Computed values

Crystal, System, Method, Remark, C_Q (e²qQ/h) of ¹⁷O [MHz]
reduced-density amorphous InGaZnO4 (ρ = 4.75 g cm⁻³), "O atom (bonded to 1 Ga and 2 Zn at 1.82 to 1.91 Å), undefected host, quenched structure no. 8", HSE06 on r2SCAN geometries, such values missed their lab check; a learned potential made the glass, 4.73